Simulation summary

* Ti segregated at the Σ5 (310)[001] symmetric tilt grain boundary in fcc Al, areal solute density 1/1.01 nm⁻²: RPBE (remark: the same calculation in r2SCAN missed its lab check; may depend on the cell's size) minimum segregation energy over all sites, relative to a substitutional site in bulk Al (negative if bound) 0.06 eV